hydrogen-passivated (2×1) reconstruction of the silicon (001) surface, outside the reaction site, reaction SiHCl3(g) → SiHCl2* + Cl* (dissociative adsorption; SiHCl2 goes to the C atom and Cl to the Si atom) at the two atoms of one dimer (bare Si and bare C), slab model with a 2.36 nm² lateral cell by r2SCAN+rVV10 -> transition-state interatomic distance of the Si–C bond made in the reaction 2.81 Å, transition-state interatomic distance of the Cl–Si bond made in the reaction 2.54 Å, R(Si-Cl) in the transition-state geometry, bond broken 2.13 Å, lower bound on the TS imaginary frequency 146 cm⁻¹
amorphous InGaZnO$_4$, O atom (bonded to 2 In, 1 Ga and 1 Zn; 3.13 Å from the defect) at an O vacancy (charge 0; the missing O was bonded to 1 In, 1 Ga and 1 Zn; nearest metals Zn at 1.6 Å, Ga at 1.9 Å, In at 1.9 Å, Ga at 2.6 Å and Ga at 3.0 Å) by HSE06 on r2SCAN geometries (remark: such values missed their lab check; a learned potential made the glass) -> nuclear quadrupole coupling constant C_Q of ¹⁷O -1.71 MHz
the aqueous cleavage of the In-As bond of In(OH)2(H2O)-AsH2 (a cluster model of InAs) by OH⁻, 3 further explicit waters, etchant at 1 mol/L, hydrolysis by PBE0-D3(BJ)/SMD//B3LYP-D4 (remark: this method missed its lab check; includes the metal's uptake of water; the metal may hold too few waters) -> ΔG of the reactant complex vs. separated reactants (25 °C) -38.3 kJ mol⁻¹, Gibbs energy of the intermediate relative to the separated reactants (with the bond broken and no new group other than water on the metal, 25 °C) 68.7 kJ/mol, ΔG of TS2 vs. separated reactants (H transfer, 25 °C) 77.6 kJ mol⁻¹, Gibbs free energy of the product complex relative to the separated reactants at 25 °C 20.1 kJ mol⁻¹
unsupported 6-cation-layer (001) slab cleaved from ferroelectric o-ZrO$_2$ (Pca21), polar c axis, 1×2 supercell, 3 F⁻ adsorbed on the positive surface and as many O replaced by F on the negative surface per 53 Å² cell by HSE06 on r2SCAN+rVV10 geometries (remark: not checked against measurements; includes the effect of the field from its faces' net charge; rough, as the bare film leaves this phase) -> energy of reaction of HF with the clean slab to give surface charges and H$_2$O, per charge pair (negative if downhill) -2.393 eV
bare Al(110) following bromine adsorption, 6.7 × 10¹⁴ cm⁻² Br added, removal of one surface atom as AlBr(g), periodic surface cell, 0.90 nm² in area by rev-vdW-DF2//r2SCAN+rVV10 (remark: not checked against measurements; an upper bound) -> removal energy of the most easily removed site found, with surface species providing any ligands 2.08 eV
Ru(0001), with a quarter layer of O in hcp hollows (2×2), surface Ru atom (bonded to 9 Ru, and to N of the adsorbate; 1.1 Å below the adsorbate-free surface's top heavy atom) beside the adsorbed product of the step SiMe3(NMe2) → SiMe3* + NMe2*, coverage 0.99 per nm² by r2SCAN+rVV10 (remark: the product may have lower forms) -> d$_{min}$(Ru–Ru) 2.54 Å, max. Ru-Ru bond distance 2.80 Å, Ru(surface)-N(adsorbate) bond distance 2.14 Å
polar orthorhombic (Pca21) Hf0.5Zr0.5O2 with Ga on 3.12% of the cation sites and F on 1.56% of the anion sites, stress-free, one quasi-random Zr16Hf15GaO63F cell by r2SCAN meta-GGA (remark: not checked against measurements) -> a lattice parameter 5.272 Å, unit-cell dimension along the b axis 5.046 Å, cell length c 5.076 Å
aqueous Si-N acid hydrolysis of Si(NH$_2$)$_2$F-NHSiH$_3$ (SiN cluster model) with H$_3$O⁺, no further explicit waters, etchant at 1 mol/L, associative path by ωB97M-V/SMD//B3LYP-D4 (remark: this method missed its lab check; probably overstates the barrier, as another protonated group would leave first; a lower path may exist; with so few waters the separated reactants lie too high, so the etchant seems too reactive; ωB97M-V's Si-N barriers are far below those from measured etch rates) -> free energy of activation ΔG$_{act}$ (25 °C, max. rise from reactants or any prior minimum) 132.3 kJ mol⁻¹, log10 of the pseudo-first-order Eyring rate constant per bond in s⁻¹ at 25 °C and 1 mol/L etchant -10.4
isolated neutral He–Re diatomic system, Re → He (at rest), vs. E$_{lab}$, classical scattering on the repulsive part of V(r), lowest state found by scalar-relativistic r2SCAN (remark: not checked against measurements) -> nuclear stopping cross section at 4752 eV 336 eV Å², nuclear stopping cross section at 14256 eV 533 eV Å², nuclear stopping cross section at 47521 eV 768 eV Å², nuclear stopping cross section at 142564 eV 925 eV Å²
gas-phase reaction Al(CH3CH(CH3)O)(CH3)2 + Si(OH)(OSiH3)3 → Al(CH3)2(OH) + Si(OSiH3)3(OCH(CH3)2), second reactant: a molecular model of a lone silanol; surface modeled: silica by PW6B95-D3(BJ)//ωB97X-D3(BJ) (remark: not checked against measurements) -> 298 K reaction enthalpy -8.9 kJ mol⁻¹
RuAl (ruthenium aluminide) (No. 221), nickel diffusion by exchange with a vacancy, on the Ru sublattice, in a pair with one Ru vacancy by r2SCAN meta-GGA -> Bader charge on Ni at the saddle point -1.03 e, magnetic moment of Ni at the transition state 0.0 μB, relaxation volume at the saddle point -0.5 Å³, d$_{min}$(Ni-Al) at the TS 2.58 Å, d$_{min}$(Ni-Ru) at the TS 2.86 Å
amorphous HfO$_2$ with 6.7×10¹⁴ OH/cm², reaction C6H13S* + H* → HexSH at a full inhibitor layer of hexanethiol (bound by HexSH + OH* → C6H13S* + H2O; 4.2 per nm²), 1.19 nm² of surface per supercell by r2SCAN+rVV10 (remark: one patch of a glass that a learned potential made) -> q$_{Bader}$ of the reacting Hf atom at the transition state 2.57 e, q$_{Bader}$ of the reacting O atom at the transition state -1.32 e, q$_{Bader}$ of the reacting H atom at the transition state 0.31 e, q$_{Bader}$ of the reacting S atom at the transition state -0.40 e